DFT results

Compound & Space group & Theory & Remark & Result & experiment \\
\hline
tetragonal LiCuHgSnTe$_{4}$ & I$\bar{4}$, #82 & SevenNet-0 (machine-learned potential) & without LO-TO splitting & ω$_{max}$(Γ) 286 1/cm & - \\
orthorhombic red lead (Pb$_{3}$O$_{4}$) & Pbam, #55 & HSE12s & - & calculated VBM–CBM gap 2.06 eV & Pb3O4 (red lead, P42/mbc): band gap 2.25 eV \\